Task: estimate the r2SCAN on HSE06 geometries result for the B_Ga-N_i associate in alpha-gallium nitride (charge 0, spin 1/2, about Cs symmetry, nucleus: Ga with 4 N at 1.94 to 1.97 Å, 4.28 Å from the atom with the most spin, mean of 2 alike).
Answer: ⁶⁹Ga quadrupolar coupling constant CQ 5.12 MHz and Voronoi spin population of the atom 0.004 electrons